First-principles data

compound	space group	theory	magnetization M [μB per atom]
Sn2O3F2	No. 12	r2SCAN meta-GGA	0.00
KAcO2	I41/amd	r2SCAN meta-GGA	0.00
Lu3Zr2Bi3	No. 193	DFT (PBE)	0.00
Bi2InAlSe6	No. 8	optB86b-vdW	0.00
NaIrPbH6	No. 129	r2SCAN meta-GGA	0.00
MgSb2Po2I4	P3m1	HSE06+D3	0.00
SrMg2N2	P63/mmc	r²SCAN+rVV10	0.00
Ca3Tl	No. 225	r2SCAN meta-GGA	0.00
1T-PdSe2	No. 164	r²SCAN+rVV10	0.00
Sb2SiO5	No. 14	r2SCAN meta-GGA	0.00
Rb2BiF5	No. 123	r2SCAN meta-GGA	0.00
LuRhO3 perovskite	-	HSE06 hybrid DFT	0.00